First-principles data

GGA-PBEsol predicts that a single S adatom on the Mo(100) surface has a d_min(adatom–Mo) at the saddle point of the lowest-energy hopping path of 2.32 angstrom, a zTS − z_top(clean) for the lowest-barrier hop of 1.83 angstrom, a Bader charge at the transition state for the most favourable hop of -0.77 e and an abs(μ_spin) on the adatom (Hirshfeld, easiest-hop saddle) of 0.00 Bohr magnetons.